r2SCAN meta-GGA predicts that Os in contact with AlN (10-10) has an interface energy of 3.78 J/m².
r2SCAN meta-GGA predicts that Gd5Si3 in contact with Si (100), with S segregation has an interface energy of -0.69 J/m².